formula & symmetry & functional & remark & piezoelectric strain coefficient (d11) [pC/N] & piezoelectric strain coefficient (d12) [pC/N] & piezoelectric strain coefficient (d13) [pC/N] & piezoelectric strain coefficient (d14) [pC/N] & piezoelectric strain coefficient (d15) [pC/N] & piezoelectric strain coefficient (d16) [pC/N] \\
\hline
MoNb$_{12}$O$_{33}$ & #1 & r²SCAN & signs depend on the cell's orientation & -0.2 & 0.1 & 0.1 & -1.5 & 0.0 & 0.1 \\